Q: What does r²SCAN give for HfOSe (P213) (remark: signs depend on the cell's orientation)?
A: The piezoelectric modulus e14 is -0.39 C/m2.

Task: estimate the r²SCAN+rVV10 and r²SCAN result for TiP2Se6 (R3) (remark: signs depend on the cell's orientation).
Answer: piezoelectric modulus e11 0.01 C/m2, piezoelectric modulus e14 0.03 C/m2, piezoelectric modulus e15 0.03 C/m2, piezoelectric modulus e22 0.07 C/m2, piezoelectric modulus e31 0.00 C/m2 and piezoelectric modulus e33 -0.01 C/m2

Q: What does r²SCAN give for Li2ZrTeO6 (R3) (remark: signs depend on the cell's orientation)?
A: The piezoelectric modulus e11 is 0.14 C/m2, the piezoelectric modulus e14 is -0.04 C/m2, the piezoelectric modulus e15 is 0.16 C/m2, the piezoelectric modulus e22 is 0.29 C/m2, the piezoelectric modulus e31 is -0.84 C/m2 and the piezoelectric modulus e33 is -0.37 C/m2.

Q: What does r²SCAN give for Bi6ZrO8(PO4)2 (C2) (remark: signs depend on the cell's orientation)?
A: The piezoelectric modulus e34 is 0.98 C/m2 and the piezoelectric modulus e36 is -0.56 C/m2.

Q: What does r²SCAN+U and HSE06 give for NiInGaF6 (P312) (remark: signs depend on the cell's orientation)?
A: The piezoelectric modulus e14 is -0.03 C/m2 and the piezoelectric modulus e22 is 0.00 C/m2.

Q: What does r²SCAN+rVV10 and r²SCAN give for Ag2In2Se3S (C2) (remark: signs depend on the cell's orientation)?
A: The piezoelectric modulus e34 is 0.15 C/m2 and the piezoelectric modulus e36 is 0.17 C/m2.

Q: What does r²SCAN give for HfSnO4 (I4_1md) (remark: signs depend on the cell's orientation)?
A: The piezoelectric modulus e15 is 0.07 C/m2, the piezoelectric modulus e31 is -0.02 C/m2 and the piezoelectric modulus e33 is 0.14 C/m2.

Q: What does r²SCAN+rVV10 and r²SCAN give for Cd2SeS (P3m1) (remark: signs depend on the cell's orientation)?
A: The piezoelectric modulus e15 is 0.18 C/m2, the piezoelectric modulus e22 is -0.03 C/m2, the piezoelectric modulus e31 is 0.21 C/m2 and the piezoelectric modulus e33 is -0.42 C/m2.

Q: What does r²SCAN give for BiScS3 (R3c) (remark: signs depend on the cell's orientation)?
A: The piezoelectric modulus e15 is 0.85 C/m2, the piezoelectric modulus e22 is 0.76 C/m2, the piezoelectric modulus e31 is 1.58 C/m2 and the piezoelectric modulus e33 is 1.32 C/m2.

Q: What does r²SCAN give for InNb3O9 (P2_1) (remark: signs depend on the cell's orientation)?
A: The piezoelectric modulus e14 is 0.30 C/m2, the piezoelectric modulus e16 is -0.08 C/m2, the piezoelectric modulus e21 is 1.68 C/m2, the piezoelectric modulus e22 is 4.41 C/m2, the piezoelectric modulus e23 is 0.39 C/m2 and the piezoelectric modulus e25 is 0.08 C/m2.

Q: What does r²SCAN give for BaGa2As2O7 (R32) (remark: signs depend on the cell's orientation)?
A: The piezoelectric modulus e11 is -0.22 C/m2 and the piezoelectric modulus e14 is -0.05 C/m2.

Task: estimate the r²SCAN+rVV10 and r²SCAN result for CaLaAsSe (R3m) (remark: signs depend on the cell's orientation).
Answer: piezoelectric modulus e15 -0.10 C/m2, piezoelectric modulus e22 0.08 C/m2, piezoelectric modulus e31 0.04 C/m2 and piezoelectric modulus e33 0.01 C/m2

Task: estimate the r²SCAN result for NaZnSiO3(OH) (P2_12_12_1) (remark: signs depend on the cell's orientation).
Answer: piezoelectric modulus e14 0.06 C/m2, piezoelectric modulus e25 0.23 C/m2 and piezoelectric modulus e36 0.05 C/m2

Task: estimate the r²SCAN+U and HSE06 result for FeV2Se4 (Cm) (remark: signs depend on the cell's orientation).
Answer: piezoelectric modulus e31 -0.31 C/m2, piezoelectric modulus e32 0.01 C/m2, piezoelectric modulus e33 -0.13 C/m2, piezoelectric modulus e34 -0.02 C/m2, piezoelectric modulus e35 0.02 C/m2 and piezoelectric modulus e36 0.05 C/m2

Task: estimate the r²SCAN result for SrGaGeH (P3m1) (remark: signs depend on the cell's orientation).
Answer: piezoelectric modulus e15 0.21 C/m2, piezoelectric modulus e22 0.19 C/m2, piezoelectric modulus e31 -0.29 C/m2 and piezoelectric modulus e33 0.02 C/m2

Task: estimate the r²SCAN+U and HSE06 result for Mn3CrO8 (P6_3mc) (remark: signs depend on the cell's orientation).
Answer: piezoelectric modulus e15 -0.60 C/m2, piezoelectric modulus e31 0.15 C/m2 and piezoelectric modulus e33 0.20 C/m2

Task: estimate the r²SCAN result for YbMgNiH4 (P2_13) (remark: signs depend on the cell's orientation).
Answer: piezoelectric modulus e14 0.11 C/m2

Q: What does r²SCAN give for Ca2YSbO6 (R3) (remark: signs depend on the cell's orientation)?
A: The piezoelectric modulus e11 is -0.07 C/m2, the piezoelectric modulus e14 is 0.04 C/m2, the piezoelectric modulus e15 is 0.38 C/m2, the piezoelectric modulus e22 is 0.02 C/m2, the piezoelectric modulus e31 is -0.10 C/m2 and the piezoelectric modulus e33 is 1.54 C/m2.

Q: What does r²SCAN give for ZnBeSe2 (Pmc2_1) (remark: signs depend on the cell's orientation)?
A: The piezoelectric modulus e15 is 0.02 C/m2, the piezoelectric modulus e24 is 0.01 C/m2, the piezoelectric modulus e31 is 0.00 C/m2, the piezoelectric modulus e32 is 0.00 C/m2 and the piezoelectric modulus e33 is -0.12 C/m2.

Task: estimate the r²SCAN result for benitoite-type KCaP3O9 (remark: signs depend on the cell's orientation).
Answer: piezoelectric modulus e22 0.09 C/m2

Task: estimate the r²SCAN result for brownmillerite-type Sr2In2O5 (remark: signs depend on the cell's orientation).
Answer: piezoelectric modulus e15 -0.34 C/m2, piezoelectric modulus e24 -0.09 C/m2, piezoelectric modulus e31 -0.70 C/m2, piezoelectric modulus e32 -0.29 C/m2 and piezoelectric modulus e33 0.94 C/m2

Q: What does r²SCAN give for Zn2VN3 (Cmc21) (remark: signs depend on the cell's orientation)?
A: The piezoelectric modulus e15 is -0.15 C/m2, the piezoelectric modulus e24 is -0.15 C/m2, the piezoelectric modulus e31 is -0.38 C/m2, the piezoelectric modulus e32 is -0.46 C/m2 and the piezoelectric modulus e33 is 0.51 C/m2.

Q: What does r²SCAN give for BaSr2Y6O12 (P-6) (remark: signs depend on the cell's orientation)?
A: The piezoelectric modulus e11 is -0.12 C/m2 and the piezoelectric modulus e22 is 0.19 C/m2.

Task: estimate the r²SCAN+rVV10 and r²SCAN result for Ag2TeSeS2 (Cc) (remark: signs depend on the cell's orientation).
Answer: piezoelectric modulus e31 0.56 C/m2, piezoelectric modulus e32 0.68 C/m2, piezoelectric modulus e33 0.91 C/m2 and piezoelectric modulus e35 -0.14 C/m2